{"compound": "gas-phase dissociation Mo(NtBu)Cl → MoCl + NtBu", "method": "CCSD(T)//ωB97X-D3(BJ)", "remark": "not checked against measurements; some of this molecule's thresholds have a large triples correction", "energy required to break the bond at T = 0 K [eV]": 4.98}
{"compound": "amorphous gallium zinc oxide with an atomic Ga:Zn ratio of 2:1", "system": "Zn atom (bonded to 4 O at 1.95 to 2.04 Å), defect-free, quenched sample 7", "method": "LAK on r²SCAN geometries", "remark": "such values missed their lab check; a learned potential made the glass", "⁶⁷Zn C_Q [MHz]": -16.1}
{"compound": "hydroxylated α-Al2O3(0001), with 5.1 terminal OH and 5.1 bridging OH per nm²", "system": "recoil ejection of OH from the surface, kick along the outward normal to the group OH as a whole, which has 1 O-Al bond to the surface and whose O lies 0.61 Å below the highest atom, 1.37 nm² cell at 0 K, one trajectory after a recoil of 6.835 eV", "method": "r²SCAN molecular dynamics", "restoring force on OH at 6.39 fs [eV/Å]": 4.29, "restoring force on OH at 14.08 fs [eV/Å]": 3.29, "restoring force on OH at 23.03 fs [eV/Å]": 2.34, "restoring force on OH at 36.53 fs [eV/Å]": 0.97, "restoring force on OH at 51.53 fs [eV/Å]": 0.54}
{"compound": "transition state of the gas-phase abstraction Nb((CH3)3CN)(N(CH3)2)3 + OH → Nb(CH3C(CH2)(CH3)N)(N(CH3)2)3 + H2O", "system": "doublet path", "method": "ωB97X-D3(BJ)", "length of the breaking C–H bond [Å]": 1.23, "order of the breaking carbon-hydrogen bond from Mayer analysis": 0.67, "O-H distance (forming bond) [Å]": 1.31, "MBO(O···H) for the bond being formed": 0.39}